Computed values

We ran r²SCAN on Fe₆Ge₆H₈Hf₇ [I4/mmm] and found that its modulus of elasticity in shear is 69 GPa and its E-modulus is 180 GPa.
When AuCu₄Ni₂Pd₅ [P3̄m1] is calculated with r²SCAN, the density is 11.37 g/cm3, the energy relative to competing phases is 35 meV atom⁻¹, the cohesive energy is 4.13 eV per atom and the density of states at the Fermi level is 0.42 per eV per atom.